compound, symmetry, system, theory, remark, result
Sr2Bi2O7, C2/m, -, DFT (r2SCAN), doubtful, harmonic mean of the directional hole effective masses 2.759 m_0
Rb2ZnCl2Br2, "I4/mmm, no. 139", -, DFT-LDA, -, harmonic mean of the directional hole effective masses 1.610 m_0; Voigt–Reuss–Hill shear modulus 7.96 GPa; aggregate Young's modulus Y (VRH) 21.79 GPa; second-order elastic constant C11 51.93 GPa; second-order elastic constant C12 16.44 GPa
Sc2O3, C2/m, +2.4% shear strain between [001] and [010], DFT (r2SCAN), -, harmonic mean of the directional hole effective masses 2.480 m_0; elastic strain energy 1.527 meV/atom; shear stress σ_s 1.670 GPa
cadmium aluminum bismuth oxide (Cd2AlBiO6), "R3, no. 146", -, DFT (PBEsol), -, harmonic mean of the directional hole effective masses 1.904 m_0